Calculated properties

Calculations on ClSbSr$_2$ in No. 141 with G0W0@r2SCAN yield a calculated E$_g$ (G0W0, target gap for shifting the spectrum) of 2.13 eV and a calculated QP gap at the G0W0 level of 2.13 eV. Calculations on wurtzite ZnS in P63mc (gap: G0W0, wavelength: 589, thickness: 500) with G0W0@r2SCAN yield a calculated E$_g$ (G0W0, target gap for shifting the spectrum) of 3.84 eV. Experiment gives it a band gap of 3.91 eV (2H, 2 K, gap at Gamma).